First-principles data

At the PBEsol level, Mo$_{2}$AsS$_{2}$ (space group P2$_{1}$/m) shows a Debye characteristic temperature from elastic data of 410.3 K.
According to PET-MAD-S 1.6 (machine-learned potential), Pb$_{4}$Cd$_{2}$Te$_{5}$Se (space group C2/m) has a Debye characteristic temperature from elastic data of 162.4 K.
At the PBEsol level, ditantalum carbide (Ta$_{2}$C) (space group Pnma) shows a Debye characteristic temperature from elastic data of 446.5 K.
According to BLYP, FrLi$_{2}$As (space group Pmmn) has a Debye characteristic temperature from elastic data of 147.0 K.
According to r2SCAN, SrLaO$_{4}$ (space group C2/m) has a Debye characteristic temperature from elastic data of 320.0 K.
According to r2SCAN, Ta$_{2}$NbMo$_{13}$ (space group P4/mmm) has a Debye characteristic temperature from elastic data of 434.3 K.
According to MACE-MPA-0 (machine-learned potential), Cu$_{3}$Pd$_{3}$In$_{2}$SnSb (space group Pm) has a Debye characteristic temperature from elastic data of 200.2 K.
At the PBEsol level, hafnium titanate (HfTiO$_{4}$) (space group I4$_{1}$md) shows a Debye characteristic temperature from elastic data of 564.0 K.
According to PBEsol, TaMo$_{5}$ (space group C2/m) has a Debye characteristic temperature from elastic data of 432.7 K.
According to PBEsol, MgIn$_{2}$S$_{2}$Te$_{2}$ (space group C2) has a Debye characteristic temperature from elastic data of 187.2 K.
At the PET-OMat-S (machine-learned potential) level, Ir$_{12}$CoRu$_{2}$ (space group I4/m) shows a Debye characteristic temperature from elastic data of 438.0 K.
According to r2SCAN, HgMg$_{2}$S$_{2}$Se (space group Cm) has a Debye characteristic temperature from elastic data of 228.4 K.
According to PBEsol, Ca$_{3}$SnSe$_{4}$ (space group Pm$\bar{3}$m) has a Debye characteristic temperature from elastic data of 296.5 K.
At the PBEsol level, InAu$_{2}$SbBi$_{2}$ (space group Cm) shows a Debye characteristic temperature from elastic data of 106.9 K.
According to MACE-MPA-0 (machine-learned potential), Cu$_{3}$AuAg$_{6}$ (space group C2) has a Debye characteristic temperature from elastic data of 210.7 K.
At the MACE-MPA-0 (machine-learned potential) level, Ca$_{2}$Hg$_{2}$Zn$_{3}$S$_{7}$ (space group Cm) shows a Debye characteristic temperature from elastic data of 199.0 K.
According to PBEsol, Ba8AuIn2 (space group C2/m) has a Debye characteristic temperature from elastic data of 125.6 K.
At the HSE06 level, SrCaZrPbO₆ (space group No. 146) shows a Debye characteristic temperature from elastic data of 458.5 K.
At the PBEsol level, W$_{2}$IrRh$_{5}$ (space group Amm2) shows a Debye characteristic temperature from elastic data of 444.5 K.
At the PBEsol level, BaMgPdAl (space group R3m) shows a Debye characteristic temperature from elastic data of 210.4 K.
At the HSE06 level, RbAgAu2Se2 (space group C2/m) shows a Debye characteristic temperature from elastic data of 89.52 K.
At the EAM (force field) level, TaTiWMo$_{5}$ (space group P4$_{2}$/mmc) shows a Debye characteristic temperature from elastic data of 403.0 K.
At the PBEsol level, TaCoNi$_{2}$ (space group I$\bar{4}$m2) shows a Debye characteristic temperature from elastic data of 424.0 K.
According to MACE-MPA-0 (machine-learned potential), Sn4SeS4 (space group I4/m) has a Debye characteristic temperature from elastic data of 209.5 K.